DFT results

ZnO, Ti migration by the interstitial mechanism, wurtzite, charge +4 by CCSD(T) embedded in RPA+ (remark: In r2SCAN a form with the displaced host atom further from the guest, or the host further rearranged, lies up to 0.5 eV below the lowest compact form; this method missed its lab check) => migration energy within the (0 0 1) plane 1.48 eV
zircon-type HfSiO₄, Niᵢ migration, charge state 0 by RPA+ on HSE06's orbitals (remark: this method missed its lab check) => Em along [0 0 1] 0.13 eV
La2O3, Sc migration by the vacancy mechanism, hexagonal, on La's site, paired with a vacancy of La, charge -3 by HSE (remark: this method missed its lab check) => migration energy within the (0 0 1) plane 1.69 eV
GaP, Naᵢ migration, charge state +1 by r²SCAN => barrier to long-range migration in three dimensions 1.13 eV
GaAs, Fᵢ migration, charge state -1 by HSE => barrier to long-range migration in three dimensions 1.03 eV
rhombohedral Bi, Bi diffusion via vacancies, path: the easiest by r²SCAN+rVV10 on a learned potential's paths => migration energy 0.10 eV
bulk 2H-MoS₂, Siᵢ migration, charge state +2 by HSE (remark: this method missed its lab check) => migration energy within the (0 0 1) plane 1.27 eV
zinc-blende ZnS, Brᵢ migration, charge state +1 by HSE (remark: this method missed its lab check) => E_mig for diffusion in three dimensions 0.86 eV
InP, Auᵢ migration, charge state +1 by HSE => barrier to long-range migration in three dimensions 0.65 eV
ordered crystalline ZnGaInO₄, Agᵢ migration, charge state +2, unpaired electrons: 1 by HSE (remark: In r2SCAN a form with the displaced host atom further from the guest, or the host further rearranged, lies up to 0.2 eV below the lowest compact form; this method missed its lab check) => Em along [0 1 0] 0.77 eV
ZnTe, N migration by the interstitial mechanism, zinc-blende, charge -1 by CCSD(T) embedded in RPA+ (remark: The final single points moved r2SCAN's barrier by +0.13 eV, so it depends on the k-points, or on which electronic state a run finds; this method missed its lab check) => E_mig for diffusion in three dimensions 0.86 eV
3C-SiC, Nᵢ migration, charge state 0, unpaired electrons: 1 by CCSD(T) embedded in RPA+ (remark: HSE06's own value at that k-point differs by 0.56 eV from that with the cell's usual sampling, so the defect's levels disperse or its state differs; The program warned of lost_moment; this method missed its lab check) => E_mig for diffusion in three dimensions 2.06 eV
langasite-type NbAl₃Ca₃Si₂O₁₄, Caᵢ migration, ion charge: 2, path: the easiest by r²SCAN on a learned potential's paths => migration energy 0.43 eV
hexagonal Ru in P6₃/mmc, Ruᵢ migration, path: the easiest by r²SCAN on a learned potential's paths => migration energy 0.45 eV
θ-Al₂O₃, diffusion of the C_O-V_O complex, charge state 0 by HSE (remark: r2SCAN's barrier changed by +0.39 eV from the smaller supercell to the larger, so it may not be converged in the cell's size) => Em along [0 1 0] 3.32 eV
MgO, Bᵢ migration, charge state +3 by HSE (remark: this method missed its lab check) => E_mig for diffusion in three dimensions 2.60 eV